Simulation summary

| formula | symmetry | case | functional | remark | result |
|---|---|---|---|---|---|
| amorphous In-Ga-Zn-O (In:Ga:Zn = 1:2:1) | - | Zn atom (neighbours O at 1.85, 1.90 and 2.00 Å; nearest metal Zn at 2.82 Å; 2.08 Å from the defect) at an O vacancy (charge +2; the missing O was bonded to 2 Ga and 1 Zn; nearest metals Zn at 2.1 Å, Ga at 2.3 Å, Ga at 2.9 Å, Ga at 3.0 Å and Zn at 3.7 Å) | r²SCAN | not checked against measurements; a learned potential made the glass; without the cell's charged background, about 0.2 eV higher per unit of positive charge; with the core hole its sign may differ | initial-state Zn 1s core-level binding energy shift relative to the Zn average in the defect-free film 0.91 eV; initial-state chemical shift of the Zn 1s XPS binding energy from the same atom's defect-free value 1.00 eV |
| AlN | - | zirconium-for-aluminum substitution adjacent to a sulfur-for-nitrogen substitution (ZrAl–SN), charge -1, spin 1/2, about C1 symmetry, nucleus: Al with 4 N at 1.86 to 1.96 Å, 2.68 Å from the atom with the most spin | HSE | the ground state is unsure | ²⁷Al nuclear quadrupole coupling constant (NQCC) -2.60 MHz; η$_{EFG}$ 0.61; local spin population from Voronoi analysis 0.041 electrons; s-orbital spin population in the atom's PAW sphere -0.001 electrons; p-orbital spin population in the atom's PAW sphere 0.004 electrons; integrated d spin density inside the atomic PAW sphere 0.010 electrons |
| Al(CH3CH(CH2)CH3)2(acac) adsorbed on Al/Cu-terminated η2-CuAl(001) (axes b < c < a) | - | acac: acetylacetonate | detailed balance with unit sticking on r2SCAN+rVV10//rev-vdW-DF2 | the same calculation in rev-vdW-DF2 missed its lab check on binding energies | log10 of the rate constant for desorption in s⁻¹ at 200 °C -6.4; log10 of the rate constant for desorption in s⁻¹ at 300 °C -1.7; log10 of the rate constant for desorption in s⁻¹ at 400 °C 1.7 |
| HfZrO$_{4}$ | Pc | fluorine-for-oxygen substitution adjacent to an aluminum-for-hafnium substitution (FO–AlHf), polar orthorhombic phase, Hf and Zr in alternate (001) planes, charge -1, spin 1/2, on the O site with 2 Hf and 1 Zr at a mean 2.11 Å, about C1 symmetry, nucleus: Zr with 7 O at 2.04 to 2.30 Å, 3.55 Å from the atom with the most spin | PBEsol on HSE06 geometries | hardly checked against measurements for such a metal; much of the isotropic part may be the PAW potential's error; the isotropic part is numerically unsure by about 3 MHz; the orbital term is left out, and may be large; the isotropic part lacks core polarization | ⁹¹Zr Fermi contact term A$_{iso}$ -7.01 MHz |
| AlSb | F$\bar{4}$3m | Sb primary knock-on atom (PKA), struck atom bonded to 4 Al, 17.2 eV transferred, single event, 144 atoms per cell, 0 K, initial momentum along [-0.2 -1 -0.57], 29° off the direction to a bonded atom, Al lying 2.3 Å downrange at a lateral offset of 1.3 Å | HSE06 on r2SCAN geometries | not checked against measurements | trajectory maximum of E$_{pot}$ − E$_{pot}$(perfect crystal) 14.91 eV |
| TiN/o-ZrO$_{2}$/TiN stack in short circuit ((001)-oriented Pca2_1 film, Ti-terminated (111) electrodes) | - | 8 cation planes thick, rock-salt TiN strained to fit the film, abrupt single-domain model, polarization counted from cubic fluorite, with 1 O added for each outermost cation at its top interface, at the top electrode | RPBE on r2SCAN+rVV10 geometries | the same calculation in r2SCAN+rVV10 missed its lab check; includes any change in the interface's bonding | change in the interfacial barrier E$_{C}$ − E$_{F}$ on ferroelectric switching (P away from minus toward the electrode) 0.12 eV |
| aqueous reaction [Au(SO$_{4}$)(H$_{2}$O)$_{3}$]+ + SO$_{4}$2- ⇄ [Au(SO$_{4}$)$_{2}$(H$_{2}$O)$_{2}$]- + H$_{2}$O | - | ligand, in any protonation state: sulfate | ωB97M-V/SMD//B3LYP-D4 with 12 explicit outer waters | this method missed its lab check; the method's mean absolute error on like measurements is 2.5 log units | log10 of the complex formation constant at 25 °C 0.2; standard Gibbs free energy of reaction at 25 °C -1.3 kJ mol⁻¹ |
| monoclinic HfO$_{2}$ | P2$_{1}$/c | lanthanum-for-hafnium substitution adjacent to a fluorine-for-oxygen substitution (LaHf–FO), charge 0, on the O site with 3 Hf at 2.04 to 2.14 Å, atom: F with 2 Hf at 2.17 Å, 1 La at 2.46 Å and 6 O at 2.62 to 2.75 Å, part of the defect | PBEsol ΔSCF on r2SCAN geometries | such values missed their lab check, which had only other elements | F 1s BE shift referenced to the fluorine-on-oxygen defect with charge +1 -0.52 eV |
| the gas-phase addition OsO4 + HF → OsO3(OH)F | - | - | ωB97X-D3(BJ) | - | molar reaction entropy Δ$_{r}$S at T = 298 K and p = 1 bar -124.7 J/(mol K); reaction zero-point energy change ΔE$_{ZPE}$ 12.4 kJ mol⁻¹ |
| clean Mo(110) | - | band of the twist of CH2 bonded to C and two Mo (mixed with the twist of CH2 bonded to C and three Mo; rock of CH2 bonded to C and two Mo; one mode per cell) at the reacting site after the step Et* → CH2=CH2* + H* (earlier: Et is adsorbed alone), cell area 1.1 nm² | r2SCAN+rVV10 | the product may have lower forms | contribution of the assigned motion to the band 33 % |
| amorphous In-Ga-Zn-O (In:Ga:Zn = 1:1:4) | - | O atom (bonded to 2 Ga and 2 Zn; to 2 Ga and 1 Zn without the defect; 3.27 Å from the defect) at an O vacancy (charge 0; the missing O was bonded to 2 Ga and 2 Zn; nearest metals Ga at 1.5 Å, Ga at 1.6 Å, Zn at 2.5 Å, Zn at 2.8 Å and Zn at 3.3 Å) | r²SCAN | such values missed their lab check; a learned potential made the glass; includes a lasting rearrangement of the glass | NQCC C_Q for ¹⁷O 3.96 MHz; quadrupolar asymmetry 0.66 |
| SiH2(NHtBu)2 adsorbed on bare wurtzite ZnO(10-10) | - | coverage 0.54 per nm², reacted: split into SiC8H21N2 (on O and Zn) and H (on Zn), 1 Si-H bond opened | rev-vdW-DF2//r2SCAN+rVV10 | not checked against measurements; other products may be lower | ΔE$_{ads}$, reactive, from the gas phase (exothermic < 0) -2.78 eV |
| gallium zinc oxide (amorphous, 1 Ga per 5 Zn) | - | Zn atom (neighbours O at 1.92, 2.05 and 2.12 Å; H at 1.63 Å; nearest metal Zn at 2.95 Å; 1.63 Å from the defect) at an O vacancy holding one H (charge +1; as H on metal; the missing O was bonded to 4 Zn; nearest metals Zn at 1.8 Å, Zn at 1.9 Å, Zn at 2.6 Å, Zn at 2.7 Å and Zn at 3.1 Å) | r²SCAN | such values missed their lab check; a learned potential made the glass | C_Q (e²qQ/h) of ⁶⁷Zn 22.4 MHz; quadrupolar asymmetry 0.76 |
| gaseous SnOBr2 | - | name: dibromooxotin | binary-encounter-Bethe (BEB) theory on Hartree-Fock orbitals with an ωB97M-V threshold | this method missed its lab check | peak electron-impact TICS 12.1 Å² |
| bixbyite In$_{2}$O$_{3}$ | Ia$\bar{3}$ | mercury-for-indium substitution (HgIn), In site, CN = 6 (O), d$_{avg}$ = 2.19 Å, M = 1 μB (q = 0), 0 μB (q = -1) | DD-r2SCAN | such barriers missed their lab check, and real ones can be far lower | classical e⁻ capture barrier (CCD curve crossing, q$_{initial}$ = 0) 0.09 eV; electron capture barrier from Marcus theory (initial charge state 0) 0.13 eV |
| hexagonal CdSe | - | gold interstitial defect (Au$_{i}$) | r2SCAN+rVV10 with HSE06 band edges + a hydrogenic model with r2SCAN's band mass | a lower state may be missing; spin-orbit coupling matters here, and is left out; less sure for a partly filled d or f shell | E(0/1+) - E$_{VBM}$ 1.57 eV; E$_{CBM}$ - E(0/1+) 0.02 eV |
| 3C-SiC | F-43m | Fe on Si's site, 3C polytype, charge 0, spin 2, about C3v symmetry, nucleus: C with 4 Si at 1.88 to 1.89 Å, 4.76 Å from the atom with the most spin, mean of 6 alike | DD-PBE0 on HSE06 geometries | may be spin-contaminated | ¹³C isotropic hyperfine parameter a$_{iso}$ 2.82 MHz; axial component b of the carbon-13 hyperfine tensor (A∥ = a + 2b) 0.56 MHz; local spin population from Voronoi analysis 0.016 electrons |
| the aqueous cleavage of the Hf-N bond of Hf(OH)3-NH2 (a cluster model of the oxidised surface of a nitride of Hf) by F⁻ | - | 3 further explicit waters, etchant at 1 mol/L, a path on which the metal first binds the new group | ωB97M-V/SMD//B3LYP-D4 | this method missed its lab check; includes the metal's uptake of water; the metal may hold too few waters | ΔE$_{elec}$ of the reactant complex vs. separated reactants -186.3 kJ mol⁻¹; E$_{el}$(TS1, Hf-F formation) − E$_{el}$(separated reactants) -164.6 kJ mol⁻¹; electronic energy of the intermediate (bond intact, new non-water ligand on the metal) relative to separated reactants -216.2 kJ mol⁻¹; second-step (Hf–N bond scission) transition-state electronic energy relative to the reactants at infinite separation -175.5 kJ mol⁻¹; relative electronic energy of the product complex (separated reactants set to zero) -203.7 kJ mol⁻¹ |
| amorphous Hf2Si2O5N2 | - | reaction Hf-O + H2 → Hf-H + H-O of one molecule with one Hf-O bond, at one 1.96 Å bond picked for a low transition state, with the attacked Hf bonded to 4 O and 2 N, and the leaving O to 1 Si and 1 Hf at an angle of 131° to the bond | r2SCAN+rVV10 | this method missed its lab check on reaction energies; a learned potential made the glass; other bonds change too; the search is unsure in glasses with a metal; the attacked bond doesn't fully break | Δ$_{r}$E relative to the infinitely separated molecule and glass, negative if exoergic 0.81 eV |
| the reaction Ni(CH2CHCH2)(Cp)* → Ni(CH2CHCH)(Cp)* + H* on Ni/Si-terminated NiSi(111) precovered with 7.8 Ni per nm² | - | 1.16 nm² cell | harmonic transition-state theory on optB88-vdW//rev-vdW-DF2 | the same calculation in rev-vdW-DF2 missed its lab check on clean surfaces' barriers; the barrier may be far too high, as the path may not begin at the reactant's lowest pose; may be too fast, as any rise to the separated fragments isn't counted | log10 of the reaction probability per gas-surface collision at 300 °C 0.0 |
| rock-salt PbSe | - | oxygen-for-selenium substitution (OSe) | DD-RSH-CAM | this method missed its lab check | sole stable charge state 0.00 e |
| amorphous Ga-Zn oxide (Ga:Zn = 1:2) | - | O atom (bonded to 1 Ga and 3 Zn; 3.99 Å from the defect) at interstitial H (charge -1; as H on metal; nearest metals Zn at 1.7 Å, Ga at 1.7 Å, Zn at 2.7 Å, Zn at 3.0 Å and Zn at 3.1 Å) | r²SCAN | not checked against measurements; a learned potential made the glass; usually not the lowest form at this charge; without the cell's charged background, about 0.2 eV higher per unit of positive charge; with the core hole its sign may differ | initial-state O 1s core-level binding energy shift relative to the O average in the defect-free film 0.24 eV; initial-state chemical shift of the O 1s XPS binding energy from the same atom's defect-free value 0.18 eV |
| amorphous In-Ga-Zn oxide (In:Ga:Zn = 1:4:1) | - | O atom (bonded to 1 In and 2 Ga; 3.45 Å from the defect) at interstitial H (charge +1; as a hydroxyl; nearest metals Ga at 2.4 Å, Ga at 2.4 Å, Ga at 2.7 Å, In at 3.1 Å and Ga at 3.1 Å) | LAK on r2SCAN geometries | such values missed their lab check; a learned potential made the glass | NQCC C_Q for ¹⁷O 5.01 MHz |
| Si$_{3}$N$_{4}$ on the polar planes of Al$_{0.25}$Ga$_{0.75}$N | - | N atom (bonded to 2 Si at 1.74 to 1.75 Å and 1 Al at 1.90 Å; 0.0 Å from the defect's centre; 1.1 Å into the amorphous Si3N4 from the interface at the metal face (0001) of Al0.25Ga0.75N) at an N dangling bond (backed by two Si and one Al) (charge -1; 1.1 Å into the amorphous Si3N4 from the interface at the metal face (0001) of Al0.25Ga0.75N) in a stack | PBEsol ΔSCF on HSE06 geometries | atoms' shifts narrowly missed their lab check; one small model of the interface | N 1s BE shift vs. the same atom without the defect -2.44 eV; initial-state contribution to the N 1s core-level shift relative to the same atom without the defect -2.19 eV; final-state component of the N 1s CLS vs. the same atom in the defect-free cell -0.25 eV |